First-principles data

Mn4GaC2As in P-6m2, spins ferromagnetic by PBEsol => magnetization M 0.81 μB per atom
Cs2InCrCl6 in Fm-3m by r2SCAN+rVV10 (remark: not the ground state) => magnetization M 0.30 μB per atom
CsTmS2 in R-3m by r2SCAN => magnetization M 0.50 μB per atom
Y3Co3In in Cmcm by r2SCAN (remark: doubtful: two programs disagree under PBEsol) => magnetization M 0.35 μB per atom
Ag2Li2MoO4 in C2/m, with the lattice vectors of Na2Li2MoO4 by HISS => magnetization M 0.11 μB per atom
rutile-type CuF2 in P4_2/mnm by PBEsol+SOC (remark: not the ground state) => magnetization M 0.00 μB per atom
TiAlO3 in R-3 by r2SCAN => magnetization M 0.20 μB per atom
Co7Ga3 in C2/m by PBEsol => magnetization M 0.76 μB per atom
Ni9ZnSn2 in P4/mmm by r2SCAN => magnetization M 0.16 μB per atom
CsCoBr3 in Pm-3m by WC (remark: not the ground state) => magnetization M 0.55 μB per atom
Fe4CoNi15 in P4/mmm, P = 6 GPa by r2SCAN+rVV10 => magnetization M 1.26 μB per atom
CuCoP2O7 in C2, P = 8 GPa by r2SCAN (remark: doubtful: the run may have ended in a false, metastable or unconverged electronic or spin state) => magnetization M 0.31 μB per atom
KNiRhCl6 in P312 by PBEsol+SOC => magnetization M 0.22 μB per atom
InCrFBrCl in Pmm2, spins alternating (001) planes by HSE06 => magnetization M 0.00 μB per atom
HgPbMn2Te4 in C2/m by r2SCAN => magnetization M 1.13 μB per atom
TiHf2TaO8 in C222 by PBEsol (remark: not the ground state) => magnetization M 0.05 μB per atom
RuFeP2 in P21/m, +1% biaxial strain in the (001) plane by r2SCAN-L => magnetization M 0.09 μB per atom
NiTa2O6 in P42/mnm by EV93 => magnetization M 0.22 μB per atom
C4H12Br4FeP in F-43m, P = 1.5 GPa by rVV10 => magnetization M 0.23 μB per atom
Mn3AuN in P-4m2 by vdW-DF-C09 => magnetization M 0.00 μB per atom
Mo2CoGe in F-43m, on the lattice of Fe2CoGe by r2SCAN => magnetization M 0.22 μB per atom
Co2PtNi3 in R-3m by LDA => magnetization M 0.92 μB per atom
CrRh2Te4 in C2/m by PBEsol => magnetization M 0.45 μB per atom
CrMnSb2O8 in Cmmm, [010], [100] shear strain component = +1.5% by r2SCAN => magnetization M 0.58 μB per atom